| compound | symmetry | case | functional | workfunction [eV] |
|---|---|---|---|---|
| CaGa3Si | I4mm | (100) surface | r²SCAN | 3.88 |
| Pt₂Zn | No. 51 | (100) surface | r²SCAN | 4.95 |
| ruthenium monosilicide | No. 62 | (010) surface | r²SCAN | 4.54 |
| Y₃Si₂ | No. 148 | (11-26) surface | r²SCAN | 3.18 |
| Sc₂AgZn | No. 225 | (331) surface | r²SCAN | 3.47 |
| Mg₂Ir₃Si | No. 194 | (10-11) surface | r²SCAN | 3.96 |
| Sr₂BiO₄ | No. 55 | (011) surface | r2SCAN+rVV10 | 3.60 |
| In₂Al₂C | No. 166 | (01-18) surface | r²SCAN | 3.99 |
| TaNb₅C₆ | No. 12 | (131) surface | r²SCAN | 3.61 |
| Zr8O2N3 | C2/m | (001) surface | r²SCAN | 4.03 |
| TaPt₃ | No. 11 | (10-1) surface | r²SCAN | 4.94 |
| auricupride (Cu₃Au) | - | (111) surface | r²SCAN | 4.89 |
| CsGa₃Th₃Te₃ | No. 162 | (0001) surface | r2SCAN+rVV10 | 2.74 |
| Zr₄N₂H | No. 12 | (31-1) surface | r²SCAN | 3.72 |
| Ti₃Zn₂N₂ | No. 164 | (01-13) surface | r²SCAN | 3.50 |
| PdPt₅ | No. 65 | (151) surface | r²SCAN | 5.51 |
| GaZr4C2S4 | P2/m | (001) surface | r²SCAN | 4.92 |
| TiWAl2 | I4/mmm | (111) surface | r²SCAN | 4.16 |
| CaCu5-type ThNi₅ | - | (20-21) surface | r²SCAN | 3.87 |
| PtGaAl | No. 166 | (01-12) surface | r²SCAN | 4.24 |
| Ti₃VReNiO | No. 109 | (100) surface | r²SCAN | 3.68 |
| Sc5ZrN4 | P2/m | (001) surface | r2SCAN+rVV10 | 4.59 |
| Ta3VNi2 | Fmm2 | (110) surface | r²SCAN | 4.31 |
| CsPd2Sb2 | C2/m | (001) surface | r²SCAN | 1.21 |
| HfTiN | No. 31 | (010) surface | r²SCAN | 3.29 |
| Hf₁₀Ge₇ | No. 162 | (10-11) surface | r²SCAN | 3.70 |
| V₃Ga₂N | No. 213 | (211) surface | r²SCAN | 3.94 |
| VMo7 | P4/mmm | (211) surface | r²SCAN | 3.81 |
| AcCuSb₂ | No. 139 | (107) surface | PBEsol | 3.80 |
| TiCoB₃ | No. 63 | (101) surface, spin-paired calculation | r²SCAN | 4.54 |
| Ti5O4 | I4/m | (110) surface | r²SCAN | 2.76 |
| ThZrBi | No. 139 | (116) surface | r2SCAN+rVV10 | 3.24 |